According to PBE0-D3(BJ)//ωB97X-D3(BJ), the gas-phase dissociative ionization e⁻ + Hf(NMe2)2(OiPr) → Hf(NMe2)2 + OiPr⁺ (rearranged) + 2 e⁻ (remark: not checked against measurements) has a thermochemical threshold at 0 K of 10.66 eV.
At the PBE0-D3(BJ)//ωB97X-D3(BJ) level, the gas-phase dissociative ionization e⁻ + CH3CHF2 → CHF2 + CH3⁺ + 2 e⁻ (parent molecule: 1,1-difluoroethane) shows a thermochemical threshold at 0 K of 13.97 eV.
At the r2SCAN-D4//ωB97X-D3(BJ) level, the gas-phase dissociative ionization e⁻ + SiH3(nBu) → SiH2(nBu)⁺ + H + 2 e⁻ (remark: not checked against measurements) shows a thermochemical threshold at 0 K of 10.48 eV.
At the r2SCAN-D4//ωB97X-D3(BJ) level, the gas-phase dissociative electron attachment e⁻ + n-C3F7 → C2F4 + CF3⁻ (parent molecule: heptafluoropropyl radical) (remark: not checked against measurements) shows a thermochemical threshold at 0 K of 0.28 eV.